YPt2Al (P63/mmc), (10-10) surface, 3.7 Å film by GGA-PBEsol -> surface energy 2.01 J/m²
Zn8SSeTe6 (Pmm2), neutral Te interstitial, 32-atom cell, from the pure elements by HSE06 hybrid DFT (remark: doubtful: it includes the strain energy of another functional's geometry) -> formation energy 2.20 eV
CaZnO2 (Pmmn) by optB88-vdW+U (remark: doubtful) -> hole mass (harmonic mean over directions) 1.136 m_e
orthorhombic MgSiN2 (Pna21), Rh substituting for Mg, 1 in 8 by MACE-MPA-0 (machine-learned potential) -> substitution energy 4.86 eV